First-principles data

## amorphous SiO₂ surface bearing 4.1 OH groups per nm², reaction O-H* + HfCpCl3 → O-HfCl3* + CpH (HfCpCl3 = trichloro(cyclopentadienyl)hafnium) at a full inhibitor layer of acetic acid (bound by AcOH + OH* → C2H3O2* + H2O; 3.4 per nm²), lateral cell area 1.45 nm², under 10 Pa of gas
transition-state theory on optB88-vdW//r2SCAN+rVV10 results
remark: not checked against measurements; one patch of a glass that a learned potential made; the slab has a lower form; with estimated vibrations
log10 of the net rate per site in s⁻¹ at 150 °C, for this reaction in the absence of competing ones: -18.1
log10 of the net rate per site in s⁻¹ at 250 °C, for this reaction in the absence of competing ones: -15.1
log10 of the net rate per site in s⁻¹ at 350 °C, for this reaction in the absence of competing ones: -13.1

## a-Si₃N₄ with 4.3 NH₂/nm² and 4.3 NH/nm², reaction MeSO3H → O3SMe* + H* (by O-H scission, opening one of the surface's Si-N bonds; MeSO3H = methanesulfonic acid), lateral cell area 1.16 nm², under 10 Pa of gas
transition-state theory on HSE06-D3(BJ)//r2SCAN+rVV10 results
remark: r2SCAN+rVV10 missed its lab check on sticking probabilities; a higher saddle may lie on the way; its edge-sharing tetrahedra may be unusually reactive; one patch of a glass that a learned potential made; the product can fall back, so it assumes a further step that takes 1 s; the slab has a lower form; with estimated vibrations
log10 of the net rate per site in s⁻¹ at 150 °C, for this reaction in the absence of competing ones: 0.6
log10 of the net rate per site in s⁻¹ at 250 °C, for this reaction in the absence of competing ones: -1.7
log10 of the net rate per site in s⁻¹ at 350 °C, for this reaction in the absence of competing ones: -3.6
log10 of the net rate per site in s⁻¹ at 450 °C, for this reaction in the absence of competing ones: -5.0